First-principles data

[r2SCAN+U] Rb2MnF5 (P4/mmm): net moment = 0.00 μB/atom